Computed values

MgNiP (space group P-62m) by r²SCAN → ε″ (interband, 3 eV) 9.5, ε″ (interband, 5 eV) 8.1
Zr2Se (space group P4/nmm) by r²SCAN → ε″ (interband, 3 eV) 10, ε″ (interband, 5 eV) 8.9
BaIr2In2 (space group I4/mmm) by r²SCAN → ε″ (interband, 0.5 eV) 54, ε″ (interband, 0.75 eV) 23, ε″ (interband, 1 eV) 13, ε″ (interband, 1.25 eV) 17, ε″ (interband, 1.5 eV) 18, ε″ (interband, 2 eV) 20
AgZn4Ga5 (space group C2/m) by r²SCAN → ε″ (interband, 3 eV) 11, ε″ (interband, 5 eV) 2.4
WAl6 (space group Cmcm) by r²SCAN → ε″ (interband, 0.5 eV) 33, ε″ (interband, 0.75 eV) 31, ε″ (interband, 1 eV) 29, ε″ (interband, 1.25 eV) 20, ε″ (interband, 1.5 eV) 19, ε″ (interband, 2 eV) 27
LaMnNiGe2 (space group I-4m2) by r²SCAN → ε″ (interband, 0.5 eV) 26, ε″ (interband, 0.75 eV) 20, ε″ (interband, 1 eV) 17, ε″ (interband, 1.25 eV) 15, ε″ (interband, 1.5 eV) 17, ε″ (interband, 2 eV) 17
CoPt2O6 (space group P-31m) by r²SCAN+U → ε″ (interband, 3 eV) 6.0, ε″ (interband, 5 eV) 8.2
Y3RhPt2Al2Sn (space group Amm2) by r²SCAN → ε″ (interband, 0.5 eV) 43, ε″ (interband, 0.75 eV) 29, ε″ (interband, 1 eV) 24, ε″ (interband, 1.25 eV) 22, ε″ (interband, 1.5 eV) 19, ε″ (interband, 2 eV) 17
YPdZnIn (space group F-43m) by r²SCAN → ε″ (interband, 0.5 eV) 17, ε″ (interband, 0.75 eV) 17, ε″ (interband, 1 eV) 30, ε″ (interband, 1.25 eV) 34, ε″ (interband, 1.5 eV) 38, ε″ (interband, 2 eV) 14
Zr5RhSb3 (space group P63/mcm) by r²SCAN → ε″ (interband, 3 eV) 16, ε″ (interband, 5 eV) 12
Ni8SbAs2 (space group C2/m) by r²SCAN → ε″ (interband, 3 eV) 11, ε″ (interband, 5 eV) 7.2
La3Cu4Al2 (space group C2/m) by r²SCAN → ε″ (interband, 3 eV) 8.0, ε″ (interband, 5 eV) 7.0